{"compound": "Fe on Ga's site with added H near the interface of SiO2 on the polar faces of GaN", "system": "3.2 Å into the GaN from interface 1, the Ga face, (0001), of GaN against SiO2", "method": "HSE06", "remark": "one site in one model; its depth differs with its charge; this method missed its lab check", "57Fe isotropic hyperfine interaction at the main spin-bearing atom, charge state +1 [MHz]": -5.2}
{"compound": "Fe on Ga's site with added H near the interface of Al2O3 on GaN(0001)", "system": "d = 3.4 Å into GaN, interface 1: Ga-polar GaN(0001)/Al2O3", "method": "HSE06", "remark": "one site in one model; the passivant doesn't stay bonded at the defect; its depth differs with its charge; this method missed its lab check", "57Fe isotropic hyperfine interaction at the main spin-bearing atom, charge state +1 [MHz]": -18.5}